r2SCAN+rVV10 run on SnGe2Se6 in C2/c finished: hole effective mass at 18 degrees from the direction perpendicular to the bc plane = 0.88 m_0, hole effective mass along b = 1.1 m_0, hole mass 18° off the c-axis = 1.8 m_0
r2SCAN + SOC run on Ba3Co(CN)3 in P63/m finished: valence-band spin splitting Δv = 0.00 meV, spin-splitting coefficient αVB = 0.00 eV Å, spin splitting of the conduction band = 0.00 meV, spin-splitting coefficient αCB = 0.00 eV Å
r2SCAN meta-GGA run on titanium niobium germanide (Ti3Nb3Ge2) in R32 finished: distance between the nearest titanium and niobium atoms = 2.55 Å, distance between the nearest titanium and germanium atoms = 2.83 Å
r2SCAN+rVV10 run on Ba-Cu compound BaCu in R-3m (remark: metallic, and in good metals electrons carry most of the heat) finished: Wiedemann–Franz estimate of the electron thermal conductivity in r2SCAN at 300 K = 23 W/m·K, ratio of bulk modulus to shear modulus = 2.33, speed of longitudinal sound waves = 2.47 km s⁻¹, transverse elastic wave velocity vt = 1.29 km s⁻¹, vm = 1.44 km s⁻¹, θD = 132 K, glass limit of κ_lat = 0.26 W/m·K
r2SCAN meta-GGA run on sodium calcium palladium oxide (Na2CaPd2O6) in C2/m finished: hole effective mass at 10 degrees from the crystallographic a direction = 1.2 m_0, hole effective mass along b = 2.2 m_0, valence-band hole effective mass at an angle of 10° to the reciprocal axis c* = 6.4 m_0
r2SCAN meta-GGA run on Nb8In in I4/mmm finished: hyperbolic spectral bandwidth Δ(ħω) = 0.00 eV, ⟨ε2^inter⟩ (800–2500 nm) = 61
r2SCAN meta-GGA run on scandium tantalum carbide (Sc3Ta2C4) in C2/m finished: DOS at EF with SOC = 0.32 per eV per atom, spin-orbit-corrected cohesive energy E_coh = 7.09 eV atom⁻¹
r2SCAN+rVV10 shifted to the HSE06 gap run on cesium rubidium copper chloride (CsRb2CuCl5) in Ibam finished: RI at 589 nm (along a) = 1.71, refractive index for 589 nm light polarised parallel to the b-axis = 1.72, nc(589 nm) = 1.79
r2SCAN meta-GGA run on barium platinum zirconium oxide (Ba2PtZrO6) in Fm-3m finished: distance between the nearest platinum and oxygen atoms = 2.02 Å, distance between the nearest zirconium and oxygen atoms = 2.08 Å, distance between the nearest barium and oxygen atoms = 2.90 Å
r2SCAN meta-GGA run on Ca-Pd-Ga compound Ca2Pd3Ga4 in Fmmm finished: (ρλ)_max (worst transport axis) = 25.0 ×10⁻¹⁶ Ω m²
r2SCAN meta-GGA run on Ni5Rh4 in I4/mmm finished: Im ε_inter at ħω = 3 eV = 14, Im ε_inter at ħω = 5 eV = 5.0
r2SCAN meta-GGA run on magnesium palladium telluride (Mg3Pd12Te) in P4/mmm finished: mean Bader charge on magnesium atoms = 1.62 e, mean Bader charge on palladium atoms = -0.44 e, mean Bader charge on tellurium atoms = 0.39 e
r2SCAN meta-GGA run on niobium cobalt boride (Nb2CoB2) in Immm finished: Nb-site Vzz = 2.03 ×10²¹ V/m², EFG asymmetry parameter η at the Nb site = 0.79, modulus of the niobium nuclear quadrupole coupling e²Qq/h = 15.7 MHz, maximum niobium nuclear quadrupole resonance (NQR) frequency = 2.48 MHz, Co-site Vzz = -1.37 ×10²¹ V/m², EFG asymmetry parameter η at the Co site = 0.43
r2SCAN meta-GGA run on Sr2Ru2Ge2C in C2/m finished: shear modulus = 40.3 GPa, E = 100 GPa, Poisson's ratio = 0.24, density = 6.21 g/cc, bulk modulus −V(∂P/∂V) = 60.1 GPa, universal anisotropy index A^U = 1.6
r2SCAN meta-GGA run on Ta-Ir compound Ta8Ir in I4/mmm finished: compression modulus = 222 GPa
r2SCAN meta-GGA run on cesium silver fluoride (CsAgF3) in I4/mmm finished: ΔHf = -2.08 eV atom⁻¹